Compound	Space group	System	experiment	Method	Remark	Result
SnGeSTe	R3m	(112̄0)-oriented surface, film thickness 8.2 Å	-	HSE06@PBE	-	calculated direct band gap 1.204 eV
B2 CoFe	Pm-3m	-	saturation moment per atom = 2.5 μB (0 K)	r2SCAN	-	magnetic moment 2.42 μB/atom
intermetallic CrFeAl₂	P4/mmm	W at the Cr position (WCr), site fraction 1/8	-	LDA	-	density of electronic states g(E) within roughly 0.4 eV on either side of the Fermi level 0.903 states/eV per atom; spin polarisation near the Fermi level 1.31 %; max. atomic spin moment ms 2.175 μ_B
anti-CdI2-type Ta₂C	-	(101̄0)-oriented surface, film thickness 5.4 Å	-	PBEsol	doubtful: it includes the strain energy of another functional's geometry	γ_surf 3.98 J m-2
3R-MoSe2	R3m	sheet, 3 layers	-	LDA	doubtful	CBM depth below vacuum 4.24 eV
Sc2Ge2S5	P-3m1	-	-	rVV10	-	theoretical density 3.410 g/cm^3; mean NN distance 2.629 Å; lattice constant a 3.810 Å; lattice constant c 15.32 Å; average distance between S and its 3 nearest neighbours 2.643 Å
ferroelectric LiTaO₃	-	-	bulk modulus = 126.36 GPa (trigonal, 298 K, Hill average of measured adiabatic single-crystal elastic constants)	PBE	-	bulk modulus 123 GPa
Li₂ClBr	R3̄m	neutral Br-on-Cl antisite (BrCl), simulation box of 28 atoms	-	PBE	-	average outward displacement of the defect's nearest neighbors 0.078 Å; largest host-atom relaxation distance 0.080 Å